| formula | symmetry | system | method | remark | result |
|---|---|---|---|---|---|
| monoclinic Ba2MgB2S6(100) | C2/m | film thickness 9.9 Å | HSE06 hybrid DFT | - | theoretical band-gap energy 2.75 eV |
| monoclinic Au9Sn(100) | C2/m | film thickness 4.7 Å | r2SCAN meta-GGA | - | surface energy per unit area 0.94 J/m2 |
| monoclinic Sn7Si5 | Pm | Vac(Si)[0] defect (site 4 of 5), supercell of 24 atoms, under silicon-rich conditions | r2SCAN+rVV10 | doubtful: it includes the strain energy of another functional's geometry | E_f 1.73 eV |
| triclinic Hg2OCl | P-1 | In(Hg) defect (2-fold site), 1 out of 16 | r2SCAN+rVV10 | - | substitution energy -0.86 eV |